fluorinated m-ZrO2(-111), F areal density 18.0 × 10¹⁴ cm⁻², ligand transfer F* + Sn(acac)2 → acac* + SnF(acac), which hands acac to a top Zr atom (originally bonded to 5 F and 3 O), periodic surface cell, 1.33 nm² in area by r²SCAN+rVV10 (remark: the starting site has a lower form; the surface is metastable, as it has a lower form) -> bond length of the newly formed O–Zr bond in the product state 2.35 Å